DFT results

With HISS, we obtain for tin on the palladium site (SnPd) (site 1 of 2) in D022 NbPd3 (I4/mmm, No. 139) (1/27 substitution) an electronic density of states near the Fermi level (within about 0.4 eV) of 0.349 states/eV per atom.
Calculations on sulfur on the tellurium site (STe) in Y10In3Te3 (P-62m, No. 189) (1/6 substitution) with TASK yield an electronic density of states near the Fermi level (within about 0.4 eV) of 0.551 states/eV per atom.
With DFT-LDA, we obtain for Cu4ZnCdO8 (F-43m, No. 216) an electronic density of states near the Fermi level (within about 0.4 eV) of 0.742 states/eV per atom, a spin polarization around the Fermi energy of 3.96 % and a maximum local spin moment of 0.565 μB.
With r2SCAN meta-GGA, we obtain for ordered W0.5Mo0.5C (Imm2, No. 44) an electronic density of states near the Fermi level (within about 0.4 eV) of 0.182 states/eV per atom.
With GGA-PBEsol, we obtain for Co17NiP9 (Cm) an electronic density of states near the Fermi level (within about 0.4 eV) of 0.958 states/eV per atom, a spin polarization around the Fermi energy of -46.75 % and a maximum local spin moment of 0.913 μB.
With r2SCAN+rVV10+SOC, we obtain for a neutral aluminum vacancy (VAl) in ordered Ag3In0.5Al0.5 (P4/mmm, No. 123) (simulation box of 32 atoms) an electronic density of states near the Fermi level (within about 0.4 eV) of 0.298 states/eV per atom.
With BEEF-vdW, we obtain for Sr4Cu2O4BrClI2 (Amm2, No. 38) an electronic density of states near the Fermi level (within about 0.4 eV) of 0.185 states/eV per atom.
With GGA-PBEsol, we obtain for germanium on the niobium site (GeNb) in Cr3Si-type Nb3Pt (1/24 substitution) an electronic density of states near the Fermi level (within about 0.4 eV) of 0.980 states/eV per atom.
With HSEsol, we obtain for copper on the platinum site (CuPt) (next to 2 Mo, 6 Ni and 4 Pt) in MoPt6Ni5 (Cmmm, No. 65) (1/18 substitution) (remark: doubtful: the cells may be in different spin or electronic states, so their differences needn't come from the stated change) an electronic density of states near the Fermi level (within about 0.4 eV) of 0.398 states/eV per atom, a spin polarization around the Fermi energy of -12.13 %, a total spin magnetic moment of the cell of 15.51 μB and a maximum local spin moment of 1.298 μB.
With HSE06 hybrid DFT, we obtain for Y substituting for Ta in A15 Ta3Au (Pm-3n) (1 in 24) an electronic density of states near the Fermi level (within about 0.4 eV) of 0.812 states/eV per atom.
With r2SCAN+SOC, we obtain for lead on the silicon site (PbSi) in CrB-type zirconium monosilicide (1/12 substitution) an electronic density of states near the Fermi level (within about 0.4 eV) of 0.341 states/eV per atom.
Calculations on NbSn2Te2S2Se2 (Cm, No. 8) with OFR2 yield an electronic density of states near the Fermi level (within about 0.4 eV) of 0.326 states/eV per atom.
Calculations on a neutral tantalum vacancy (VTa) (11-fold site) in ordered Ta5Ge2.5Si0.5 (F222, No. 22) (simulation box of 32 atoms) with r2SCAN+SOC yield an electronic density of states near the Fermi level (within about 0.4 eV) of 0.309 states/eV per atom.
Calculations on a neutral boron vacancy (VB) in Ca3Ir2B (C2/c, No. 15) (simulation box of 24 atoms) with DFT-LDA yield an electronic density of states near the Fermi level (within about 0.4 eV) of 0.436 states/eV per atom.
With AM05, we obtain for zinc on the magnesium site (ZnMg) (14-fold site) in Ca2Mg3Y (P4/mmm, No. 123) (1/12 substitution) an electronic density of states near the Fermi level (within about 0.4 eV) of 0.916 states/eV per atom.
With HSE06 hybrid DFT, we obtain for a neutral selenium vacancy (VSe) (site 2 of 2) in Y6GeP2Se3 (P-1, No. 2) (simulation box of 36 atoms) an electronic density of states near the Fermi level (within about 0.4 eV) of 0.258 states/eV per atom.